Computed values

PrPtPdIn in P6$_3$mc; MS-PBEl (remark: doubtful: it includes the strain energy of another functional's geometry); formation energy per atom -0.9 eV atom⁻¹
CsMg$_3$CdAs$_3$ in Pmm2; MACE-MPA-0 (machine-learned potential); Hill-averaged shear modulus G$_H$ 14.02 GPa; Young's modulus (Voigt–Reuss–Hill average) 35.01 GPa; polycrystalline Poisson's ratio ν (Hill average) 0.248; longitudinal acoustic velocity (polycrystalline average) 3.217 km/s; polycrystalline transverse sound velocity 1.862 km/s; Debye characteristic temperature from elastic data 203.0 K
NbCrPt$_6$ in P$\bar{6}$m2; PBEsol; cell volume per atom 15 A^3/atom
MoAgCl$_6$ in R$\bar{3}$, -1% [1$\bar{1}$00] uniaxial strain; HSE06; highest spin moment of any atom 0.786 μ_B